DFT results

r2SCAN predicts that a neutral indium antisite on the titanium site (InTi) in cubic InPtTi6 [Pm-3, cubic] (32 atoms per supercell) has a DOS near E_F (about ±0.4 eV) of 1.075 states/eV per atom.

PBEsol predicts that the (001) surface plane of cubic RhAsTe [P213, cubic] (slab thickness = 6.2 Å) has a computed E_g^dir of 0.349 eV.

r2SCAN predicts that Nb2Co7 [C2/m] (remark: doubtful) has an average volume per atom of 12.2 Å³/atom.

PBEsol predicts that a substitutional tellurium impurity at the silicon site (TeSi) in tetragonal zinc silicate [I-42d, tetragonal] (substitution level 1/4) has a substitution energy E_sub of 6.70 eV.